Computed values

Calculations on NF3/monolayer WS2, freestanding (coverage 0.72 per nm², intact) with r²SCAN+rVV10 yield a shortest nonbonded distance from N of the adsorbed species to S of the substrate surface of 3.30 angstrom and a largest change in d(F–N) from the free to the adsorbed molecule of 0.001 angstrom.